Calculated properties

crystal; system; theory; remark; log10 of the net rate per site in s⁻¹, ignoring competing reactions (150 °C); log10 of the net rate per site in s⁻¹, ignoring competing reactions (250 °C); log10 of the net rate per site in s⁻¹, ignoring competing reactions (350 °C); log10 of the net rate per site in s⁻¹, ignoring competing reactions (450 °C)
OH-terminated amorphous HfO2 (6.7 OH nm⁻²); reaction Mo(cht)(CO)3 → Mo(cht)(CO)2* + CO (Mo(cht)(CO)3 = tricarbonyl(cycloheptatriene)molybdenum), 1.19 nm² slab cell, gas phase at 10 Pa; transition-state theory on ωB97M-V//r2SCAN+rVV10; "r2SCAN+rVV10 missed its lab check on sticking probabilities; one patch of a glass that a learned potential made; the saddle may be that of another motion"; -5.8; -5.0; -4.6; -4.3